Computed values

## the gas-phase dissociative ionization e⁻ + HfCp(OH) → Hf(OH)⁺ + Cp + 2 e⁻
CCSD(T)//ωB97X-D3(BJ) results
remark: not checked against measurements
thermochemical onset at 0 K: 10.77 eV

## methyl-terminated amorphous SiO₂ with residual OH (2.8 Si-CH₃ and 1.4 OH per nm²), a model of SiOCH, reaction O-H* + Ru(acac)2(CO)2 → O-Ru(acac)(CO)2* + Hacac (Ru(acac)2(CO)2 = bis(acetylacetonato)dicarbonylruthenium), 1.45 nm² periodic slab model
HSE06-D3(BJ)//r2SCAN+rVV10 results
remark: r2SCAN+rVV10 missed its lab check on barriers; one patch of a glass that a learned potential made; the slab may have a lower form
barrier height measured from the adsorbed state: 1.13 eV
TS energy relative to separated reactants: -0.05 eV

## Cl at the Σ3 (111)[1-10] symmetric tilt grain boundary in bcc Mo, one solute atom per 0.69 nm²
GGA-PBEsol results
remark: only its sign in r2SCAN was checked against measurements
Rice-Wang ΔW_sep per solute, most favorable free-surface site on either side of the fracture (< 0 embrittling): -3.91 eV

## SiClCH2CHCH2 adsorbed on Ni-terminated δ-Ni2Si(100) (axes b < a < c)
rev-vdW-DF2 results
shortest C-Ni distance (adsorbate C, surface Ni): 2.04 angstrom
shortest Si-Ni distance (adsorbate Si, surface Ni): 2.22 angstrom
shortest Si-Si bond length at the adsorbate/surface interface: 2.81 angstrom
shortest Cl-Ni distance (adsorbate Cl, surface Ni): 2.32 angstrom
longest carbon-carbon bond length in the adsorbate: 1.51 angstrom
C–Si bond length in the adsorbate: 1.92 angstrom

## gaseous NiFCl⁺, quartet, cation of: chlorofluoronickel
ωB97X-D3(BJ) results
remark: a ground state's spin is unsure
stockholder (Hirshfeld) charge on Ni: 0.80 e
stockholder (Hirshfeld) charge on F: -0.15 e
stockholder (Hirshfeld) charge on Cl: 0.35 e
Hirshfeld spin on Ni: 1.83
Hirshfeld spin on F: 0.31
Hirshfeld spin on Cl: 0.86

## bare W(110), (cyclopentadienyl)tris(dimethylamido)hafnium adsorbed on a full inhibitor layer of 1,3-dimethylimidazol-2-ylidene (bound by IMe → C5H7N2* + ½ H2; 3.4 per nm²), less one molecule per cell,, 1.48 nm² cell, gas at 10 Pa
transition-state theory on rev-vdW-DF2//r2SCAN+rVV10 results
remark: not checked against measurements; its electronic state is in doubt; with estimated vibrations
log10 θ_eq of the intact molecule at 250 °C, neglecting reactions: -8.2

## the gas-phase reaction IrF4 → IrF3 + F
a collision-limit estimate on CCSD(T)//PBE0-D3(BJ) with Lindemann falloff results
remark: not checked against measurements; the program warned about an electronic state
decadic logarithm of the maximum rate coefficient in s⁻¹ at 300 °C in 100 Pa of N₂: -18.1

## elementary step AlFI* → AlF* + I* at the Al/Co-terminated (110) surface of CoAl
harmonic transition-state theory on RPBE//rev-vdW-DF2 results
log10 of the reverse reaction rate per site in s⁻¹ at unit coverages and 300 °C: 9.5

## an O vacancy near the interface of monoclinic HfO2(001) on amorphous SiO2, 0.5 Å into the monoclinic HfO2 from interface 2, at a site bonded to 2 Hf + 1 Si
HSE results
remark: one site in one model; this method missed its lab check
isotropic 29Si hyperfine splitting constant of the atom bearing the most spin density, in the +1 charge state: -1385.0 MHz

## solid Ni(C4H10O2PS2)2 (C4H10O2PS2 has SMILES CCOP(=S)([S-])OCC), molecular crystal, space group P21/c, 2 formula units per primitive cell
rev-vdW-DF2 results
density: 1.660 g/cc
lattice parameter (unique axis): 9.917 angstrom
lowest zone-center optical phonon frequency: 30 1/cm

## amorphous InGaO_x (In/Ga = 1/5), O atom (bonded to 3 Ga; 3.28 Å from the defect) at an O vacancy holding two H (charge 0; as two H on metals; the missing O was bonded to 3 Ga; nearest metals Ga at 2.0 Å, Ga at 2.0 Å, Ga at 2.5 Å, Ga at 3.2 Å and Ga at 3.6 Å)
LAK on r2SCAN geometries results
remark: such values missed their lab check; a learned potential made the glass
¹⁷O C_Q: 4.14 MHz

## adsorbed CH₂C(CH)N on Ni–Si-terminated NiSi(010) (lattice constants ordered b < a < c)
rev-vdW-DF2 results
remark: this method missed its lab check
formation energy E_f with respect to gaseous CH₄, NH₃ and H₂: 3.20 eV

## interstitial Ba in a-SiCN:H with 39 at.% H, E_F = (E_VBM + E_CBM)/2
r2SCAN+rVV10 on r2SCAN geometries results
remark: not checked against measurements; the glass is a bond-switching model; no lower charge was tried
most stable charge state: 0.00 e

## second transition state in the aqueous oxidation of the Si-H bond of SiH(SiH3)2-H (a cluster model of silicon) by H2O2, 3 further explicit waters, etchant at 1 mol/L, multistep oxidation; at this point: H-O forms, Si-H breaks and O-O breaks
ωB97M-V/SMD//B3LYP-D4 results
Wiberg bond index of the Si–H bond to the leaving group: 0.70
central Si atomic charge (IAO): 0.49 e
leaving H atom charge (IAO): -0.13 e

## elementary step CH₃O* → HCHO* + H* at the Al/Rh-terminated (110) surface of RhAl
rev-vdW-DF2 results
remark: this method missed its lab check
forward activation barrier from the adsorbed reactant: 0.99 eV

## reaction Ru(Me-amd)* → Ru(CH3NC(CH2)NCH3)* + H* on Ru(10-11), Me-amd: N,N'-dimethylacetamidinate
harmonic transition-state theory on RPBE//rev-vdW-DF2 results
log10(k_f/s⁻¹) at 200 °C: 10.2
log10(k_f/s⁻¹) at 300 °C: 10.7
log10(k_f/s⁻¹) at 400 °C: 11.0
log10 of the reverse reaction rate per site in s⁻¹ at unit coverages and 300 °C: 6.7

## bare m-HfO₂(1̄11) surface, F atom (bonded to Hf of the surface) of reacted MoF6 (split into F5Mo (on Hf and O) and F (on Hf)), surface coverage 0.76 nm⁻²
HSE06 ΔSCF on r2SCAN+rVV10 geometries results
remark: its lab check passed, but had no case like this; other products may be lower
E_B(F 1s) (adsorbate-free surface E_vac = 0, calibrated to one experimental line): 688.98 eV

## amorphous InGaZnO₄ with a low mass density of 5.24 g cm⁻³, O atom (of a hydroxyl; neighbours In at 2.11 Å (which has 4 O), In at 2.13 Å (5 O); H at 0.964 Å; 0.96 Å from the defect) at an O vacancy holding two H (charge +2; as one H on metal and a hydroxyl; the missing O was bonded to 2 In and 2 Zn; nearest metals In at 2.0 Å, In at 2.2 Å, Zn at 2.2 Å, Zn at 2.3 Å and Ga at 3.4 Å)
r2SCAN ΔSCF results
remark: a learned potential made the glass; without the cell's charged background, about 0.2 eV higher per unit of positive charge
oxygen 1s core-level binding energy minus its mean value in the film without defects: 1.47 eV

## reaction Al(CH3)3(g) + 1/3 [CuI]3(g) → Cu(s) + Al(CH3)2I(g) + CH3(g)
RPBE//rev-vdW-DF2 results
remark: this method missed its lab check, putting depositions too far uphill
reaction energy from total electronic energies: 0.97 eV
ΔG_rxn (200 °C, each gas at 1 bar): 0.50 eV
ΔG_rxn (300 °C, each gas at 1 bar): 0.41 eV
ΔG_rxn (400 °C, each gas at 1 bar): 0.33 eV

## rhombohedral antimony telluride (No. 166), boron on the antimony site
HSE results
remark: a further charge may be stable; this method missed its lab check
only thermodynamically stable charge state: 0.00 e

## an isolated pair of neutral Na and Bi atoms, lowest electronic state found, relative to the separate atoms
scalar-relativistic ωB97M-V results
remark: not checked against measurements; lacks spin-orbit coupling, which matters here
interatomic potential at 0.9 Å: 191.4 eV
interatomic potential at 1 Å: 122.4 eV
interatomic potential at 1.1 Å: 79.06 eV
interatomic potential at 1.2 Å: 51.93 eV
interatomic potential at 1.3 Å: 34.79 eV
interatomic potential at 1.4 Å: 23.75 eV

## bare C54-TiSi2(001), surface Ti atom (bonded to 7 Si, and to F and N of the adsorbate; 0.1 Å above the adsorbate-free surface's top heavy atom) beside reacted NF3 (split into N (on Si and Ti), F (on Si) and 2 × F (on Ti)), coverage 0.64 per nm²
RPBE ΔSCF on r2SCAN+rVV10 geometries results
remark: its lab check passed, but had no case like this; the thin slab distorts; the surface is metastable, as it has a lower form; its calibration, in a metal, may not carry over; other products may be lower
Ti 2p3/2 core-electron binding energy (CEBE) from E_F on a scale anchored to one measured line: 454.54 eV

## a shorted capacitor of polar (Pca21) Hf0.5Zr0.5O2 (111) between Rh(111) electrodes, 8 cation planes thick, ordered alloy, fcc Rh strained to fit the film, abrupt single-domain model, polarization counted from cubic fluorite
TASK on r2SCAN+rVV10 geometries results
remark: not checked against measurements
out-of-plane electric field in the film (negative when opposite to the polarization): 0.6 MV/cm

## isolated neutral S–Mn atom pair, lowest electronic state found, relative to the separated-atom limit
scalar-relativistic r2SCAN results
remark: not checked against measurements
interatomic potential at 0.2 Å: 7683.5 eV
interatomic potential at 0.25 Å: 4895.7 eV
interatomic potential at 0.3 Å: 3205.0 eV
interatomic potential at 0.35 Å: 2179.2 eV
interatomic potential at 0.4 Å: 1530.4 eV
interatomic potential at 0.45 Å: 1101.9 eV